Computed values

Q: What does r2SCAN+rVV10 shifted to the HSE06 gap give for Hf2Se3S (space group Pmn21, No. 31)?
A: The RI (long-wavelength limit) is 2.99, the electronic part of the relative permittivity (εel) is 8.97, the index of refraction at 589 nm is 3.76, the Δn (long-wavelength limit) is 0.529, the birefringence Δn at 589 nm is 1.130 and the direct absorption onset at α = 1 μm⁻¹ is 2.19 eV.

Q: What does r2SCAN give for Ni13Ga2 (space group P-1, No. 2)?
A: The number of electrons in occupied 3d states per Ni atom is 8.8, the centroid of the occupied Ni 3d PDOS (EF = 0) is -2.19 eV, the number of electrons in occupied 4s states per Ga atom is 1.2, the centroid of the occupied Ga 4s PDOS (EF = 0) is -7.92 eV, the number of electrons in occupied 4p states per Ga atom is 2.7 and the centroid of the occupied Ga 4p PDOS (EF = 0) is -4.55 eV.

Task: estimate the r2SCAN+U result for Cu3ZnF7 (space group R3m, No. 160).
Answer: mean net atomic charge of Cu from Bader analysis 1.24 e, mean net atomic charge of Zn from Bader analysis 1.49 e and mean net atomic charge of F from Bader analysis -0.75 e

Q: What does r2SCAN give for Sr4MgTi3O12 (space group Im-3m, No. 229) (remark: metallic, and in good metals electrons carry most of the heat)?
A: The B/G is 1.79, the longitudinal wave velocity is 7.49 km s⁻¹, the shear-wave speed cs is 4.24 km s⁻¹, the mean sound velocity vm is 4.72 km s⁻¹, the TD is 611 K and the lower limit of lattice thermal conductivity is 1.7 W/mK.

Task: estimate the r2SCAN result for Cu2Au8Sn (space group Cmmm).
Answer: perceptual lightness L* 83, a* (CIELAB colour) 1, b* 6 and C*ab 7

Q: What does r2SCAN+rVV10 shifted to the HSE06 gap give for Ba3GdTiS6 (space group R-3c, No. 167)?
A: The ordinary index no at 589 nm (E ⊥ c) is 2.52 and the refractive index for 589 nm light polarised parallel to the c-axis is 3.01.

Q: What does r2SCAN give for La4Pd3Au (space group Pmm2)?
A: The perceptual lightness L* is 75, the a* (CIELAB colour) is 0.00, the b* is 7 and the C*ab is 7.

Q: What does r2SCAN give for LiCaSi2 (space group Pnma)?
A: The elastic modulus c11 is 71.9 GPa, the elastic modulus c12 is 21.1 GPa, the elastic modulus c13 is 29.2 GPa, the elastic modulus c22 is 166 GPa, the elastic modulus c23 is 23.8 GPa and the elastic modulus c33 is 89.8 GPa.